MgNiCu2Sb2 [I212121, #24]
functional: r2SCAN+rVV10
bulk modulus: 98 GPa

Au2Zn [P-3m1, #164]
functional: DFT-r2SCAN
bulk modulus: 133 GPa

CsPt5Ga8 [P-3m1, #164]
functional: DFT-r2SCAN
bulk modulus: 78 GPa

C15 YRh2
functional: DFT-r2SCAN
bulk modulus: 167 GPa

In2GeTe [P-4m2, #115]
functional: DFT-PBEsol
bulk modulus: 42 GPa

gadolinium oxycarbonate [Pnma, #62]
functional: DFT-r2SCAN
bulk modulus: 135 GPa

FeGaAlSe4 [I-4]
functional: DFT-r2SCAN
bulk modulus: 41 GPa

Cu31S16 [P1, #1]
functional: DFT-r2SCAN
bulk modulus: 96 GPa

pyrochlore manganese pyroantimonate
functional: r2SCAN+U
bulk modulus: 174 GPa

HfTa2Nb2W12Os2 [R-3m, #166]
functional: DFT-r2SCAN
bulk modulus: 286 GPa

TaNiB [Pnma, #62]
functional: DFT-r2SCAN
bulk modulus: 291 GPa

Nb10ZnAl4 [P42/mnm, #136]
functional: DFT-r2SCAN
bulk modulus: 167 GPa

Al3SbBr6 [P21, #4]
functional: DFT-r2SCAN
bulk modulus: 7 GPa

ruthenium sesquisilicide [Pbcn, #60]
functional: DFT-r2SCAN
bulk modulus: 217 GPa

ScZrTe4 [P2/m, #10]
functional: r2SCAN+rVV10
bulk modulus: 30 GPa

Cd2Zn5Cl12 [P1, #1]
functional: r2SCAN+rVV10
bulk modulus: 15 GPa

W3MoZn4Al8 [P21/m]
functional: r2SCAN+D4
bulk modulus: 162 GPa

(N2O)(SO2F2)3 [P1, #1]
functional: r2SCAN+rVV10
bulk modulus: 10 GPa

AlGe2As [P2221, #17]
functional: r2SCAN+rVV10
bulk modulus: 71 GPa

CoCu6Sn6Sb2 [P-3m1, #164]
functional: DFT-r2SCAN
bulk modulus: 77 GPa

Ni2PtRhO8 [P2/m, #10]
functional: DFT-r2SCAN
bulk modulus: 201 GPa

Cr5Si2O12 [P-1, #2]
functional: r2SCAN+U+rVV10
bulk modulus: 83 GPa

SnGe6As [P-3m1, #164]
functional: DFT-r2SCAN
bulk modulus: 55 GPa

Cs4KTiWO3F9 [Pm, #6]
functional: DFT-r2SCAN
bulk modulus: 27 GPa